Simulation summary

Calculations on a suspended 6-cation-layer-thick TiO<sub>2</sub> membrane cut parallel to the (101) plane of anatase (I41/amd) (2×1 cell, bare, doped with 1 N for O and 1 F for O per 39 Å² cell, dopants in the outermost cation layer) with r2SCAN+rVV10 (remark: not checked against measurements; the k-mesh can miss a band edge) yield an ionisation energy (face near the dopants) of 7.37 eV, an ionisation energy (far face) of 7.46 eV, an electron affinity (face near the dopants) of 5.00 eV, an electron affinity (far face) of 5.08 eV and a computed band gap (counting any surface states) of 2.4 eV. Calculations on a free-standing 4-cation-layer (0001) slab of hexagonal P-3m1 La<sub>2</sub>O<sub>3</sub> (3 O removed per face with 2 F added for each, per 53 Å² cell, 2×2 periodicity, orientation indexed to a = 3.9 Å, b = 3.9 Å, c = 6.1 Å) with r2SCAN+rVV10 (remark: not checked against measurements; the film left that phase as it relaxed, and what it became depends on the search; the phase may yet survive in DFT; the k-mesh can miss a band edge) yield an ionisation energy (mean of both faces) of 6.04 eV, an electron affinity (mean of both faces) of 1.42 eV and a computed band gap (counting any surface states) of 4.6 eV. Calculations on a free-standing (001) film of 8 cation layers cut from tetragonal (P42/nmc) Hf0.5Zr0.5O2 (indexed on a 3.6 × 3.6 × 5.2 Å cell, Hf and Zr in alternate planes, with 2 × (O replaced by 2 F) on each face per 26 Å² cell) with r2SCAN+rVV10 (remark: not checked against measurements; it may have no barrier to the lower form; only metastable; the k-mesh can miss a band edge) yield an ionisation energy (face with the higher vacuum level) of 8.42 eV, an ionisation energy (face with the lower vacuum level) of 8.38 eV, an electron affinity (face with the higher vacuum level) of 3.97 eV and an electron affinity (face with the lower vacuum level) of 3.93 eV. Calculations on a free-standing (110) film of 4 cation layers cut from α-PbO2-type (Pbcn) GeO2 (indexed on a 4.3 × 5.3 × 4.8 Å cell, with 2 H2O taken up on each face per 33 Å² cell) with one-shot HSE06 on r2SCAN+rVV10 orbitals and geometries (remark: not checked against measurements; sensitive to the arrangement of H; the k-mesh can miss a band edge) yield an ionisation energy (mean of both faces) of 8.77 eV, an electron affinity (mean of both faces) of 4.24 eV and a computed band gap (counting any surface states) of 4.5 eV. With one-shot HSE06 on r2SCAN+rVV10 orbitals and geometries, we obtain for a freestanding (100)-oriented ZrO<sub>2</sub> thin film 6 cation layers thick, cut from the ferroelectric orthorhombic Pca2_1 phase (polar axis along c, each face with 1 × (2 N substituted for 3 O) per 26 Å² surface cell) (remark: this method missed its lab check; the k-mesh can miss a band edge) an ionisation energy (from the bulk band edge, mean of both faces) of 8.75 eV.